Calculated properties

r²SCANh gives BaAl2Te4 (P4/nbm) a ΔEf of -1.1 eV per atom.
DFT-r2SCAN gives Fe2CoSi (R-3m) a ΔEf of -0.3 eV per atom.
DFT-r2SCAN gives UNiSi3 (No. 65) (no spin) a ΔEf of -0.4 eV per atom.
r²SCAN+rVV10 predicts that Y4C3 (No. 220) has a ΔEf of -0.4 eV per atom.